compound & symmetry & system & method & remark & result \\
\hline
ordered Ge$_{0.25}$Si$_{0.75}$ & P$\bar{4}$m2, tetragonal & O substitutional on Ge, ordered alloy & DFT-HSE06 & - & distance from the O atom to its nearest neighbour, Si (charge 0) 1.68 Å; displacement of the O atom from the lattice site (charge 0) 1.17 Å; distance from the O atom to its nearest neighbour, Si (charge -1) 1.68 Å; displacement of the O atom from the lattice site (charge -1) 1.24 Å \\
surface decomposition of SiBrI$_{3}$* to SiBrI$_{2}$* + I* on the Si termination of TaSi$_{2}$(10$\bar{1}$2) & - & - & rev-vdW-DF2 & this method missed its lab check & activation barrier from the adsorbed reactant 0.16 eV; energy of the transition state relative to the gas-phase reactant -0.61 eV \\